Within r²SCAN, a neutral F vacancy in Rb2KHoF6 (P21/c) (site 4e at 0.27 0.74 0.45, F-rich) is found to have a defect formation energy of 6.73 eV.
Within r²SCAN, the point defect Vac_{Sn}^{0} in SnGe3 (P-4m2) (Sn-rich chemical potentials) is found to have a defect formation energy of 2.50 eV.
Within r²SCAN, the point defect Vac_{Zn}^{0} in NbZn16 (Cmcm) (8g (0.16, 0.64, 0.25), zinc-rich growth) is found to have a defect formation energy of 0.19 eV.